First-principles data

Crystal  Space group  Case  Theory  Remark  Result
AlClI* -> AlI* + Cl* on γ-TiAl(110) with Al termination  -  -  rev-vdW-DF2  -  d(Al–Cl) at the transition state for the bond being cleaved 3.42 Å; magnitude of the TS imaginary frequency with the slab atoms held fixed 46 cm⁻¹; net Bader charge of the adsorbate at the transition state -1.12 e; zero-point energy contribution to the forward activation barrier -0.01 eV
zirconium diboride  P6/mmm  vacancy-assisted Mo migration, on Zr's site, paired with a vacancy of Zr  r2SCAN  not checked against measurements; activation energies built on it missed their lab check  migration energy in the (001) plane 6.34 eV; upper-bound activation energy for migration in three dimensions 8.41 eV; peak energy of the highest impurity–vacancy exchange step, measured from the most strongly bound impurity–vacancy pair 6.34 eV
amorphous In-Ga-O with In:Ga = 2:1  -  In atom (neighbours O at 2.11, 2.13, 2.15, 2.17 and 2.26 Å; nearest metal In at 3.16 Å; 4.7 Å from the defect) at an O vacancy (charge +1; the missing O was bonded to 3 In and 1 Ga; nearest metals In at 1.9 Å, In at 2.1 Å, Ga at 2.2 Å, In at 2.7 Å and Ga at 3.3 Å)  HSE06 on r2SCAN geometries  not checked against measurements; a learned potential made the glass; this method's Ga and In couplings were 30 to 70% too small in two measured radicals; the isotropic part lacks core polarization; this form is never the stable one in HSE06  isotropic hyperfine constant A$_{iso}$ of ¹¹⁵In 38.7 MHz; principal hyperfine parameter A$_{ii}$ of ¹¹⁵In (smallest in magnitude) 37.4 MHz; principal ¹¹⁵In hyperfine coupling constant of intermediate magnitude 37.5 MHz; principal value of A(¹¹⁵In) with the largest magnitude 41.3 MHz
IGZO  P2/m  complex of a Si atom occupying a Ga lattice site and a vacancy on the O sublattice (Si$_{Ga}$–V$_{O}$), Ga and Zn ordered in rows, charge +1, on the O site with 2 Ga at 1.88 to 2.15 Å and 2 Zn at 1.97 Å  r2SCAN  such values missed their lab check  O 1s binding energy shift from the defect-free crystal in the initial-state approximation, for one atom 1.7 Å from the defect centre (lower value of 2 site types at this distance) 0.67 eV; initial-state chemical shift of the oxygen 1s binding energy, referenced to the perfect lattice, for the atom with the higher value of 2 distinct kinds lying 1.7 Å from the centre of the defect 0.96 eV; initial-state ΔBE(O 1s) vs. defect-free crystal (single atom at r = 1.8 Å from defect center) 0.96 eV; initial-state ΔBE(O 1s) vs. defect-free crystal (single atom at r = 2.9 Å from defect center) 0.87 eV; initial-state ΔBE(O 1s) vs. defect-free crystal (single atom at r = 3.3 Å from defect center) 0.32 eV; O 1s binding energy shift from the defect-free crystal in the initial-state approximation, for one atom 3.4 Å from the defect centre (lower value of 2 site types at this distance) 0.32 eV
hydrogen interstitial defect in amorphous In-Ga-Zn oxide of metal composition In:Ga:Zn = 1:1:2  -  mean over samples  HSE06 (relaxed in HSE06)  a learned potential made the glass; the activation energy is too high, to judge by measurements  long-range migration barrier from the lowest-energy site, charge state +1 1.27 eV
amorphous SiO$_2$ surface with an OH density of 4.1 nm⁻²  -  reaction O-[C4H12NSi]* + MoOCl4 → O-MoCl4(O[C4H12NSi])* at a full inhibitor layer of bis(dimethylamino)dimethylsilane (bound by SiMe2(NMe2)2 + H* → SiC4H12N* + C2H7N; 2.1 per nm²), 1.45 nm² cell  r2SCAN+rVV10  one patch of a glass that a learned potential made; the slab has a lower form  reacting Si-O distance at the transition state (shorter of two) 1.69 Å; longer active Si-O distance in the transition state 2.10 Å; reacting Mo-O distance at the transition state 2.44 Å
Ni(CO)$_3$* → Ni(CO)$_2$* + CO* over Ni-terminated δ-Ni$_2$Si (100) (b < a < c)  -  -  optB88-vdW//rev-vdW-DF2  this method puts whole depositions too far uphill  Δ$_r$E for separately adsorbed species -0.18 eV
rocksalt magnesium oxide  -  C atom occupying an O lattice site (C$_{O}$), charge +3, spin 1/2, about Cs symmetry, nucleus: Mg with 5 O at 1.88 to 2.32 Å and 1 C at 1.97 Å, 1.97 Å from the atom with the most spin  r2SCAN on HSE06 geometries  this charge is never the stable one; the isotropic part lacks core polarization  isotropic HFCC of magnesium-25 -26.7 MHz; axial component b of the ²⁵Mg hyperfine tensor (A$_∥$ = A$_{iso}$ + 2b) -3.46 MHz